Simulation summary

crystal & system & method & remark & segregation energy from the same defect in bulk RuAl (negative if bound) [eV] \\
\hline
diffusion of the pair of substitutional Ag and a vacancy on Ru sites along the Σ3 (111)[1-10] symmetric tilt grain boundary in CsCl-type RuAl & - & PBEsol & not checked against measurements & -1.27 \\
diffusion of the interstitial H along the coincidence interface of RuAl(110) with Ta-terminated WC-type TaN(0001) & 6:10 lattice match, 24.7° rotation, strains of 1.6% and -0.5% in TaN & r²SCAN & this method missed its lab check; an idealized interface & -0.42 \\
diffusion of the Ru vacancy along the coincidence interface of RuAl(110) with N-terminated TiN(111) & 13:21 lattice match, 11.3° rotation, strains of 1.7% and -1.2% in TiN & RPBE & the same calculation in r2SCAN missed its lab check; an idealized interface & -1.88 \\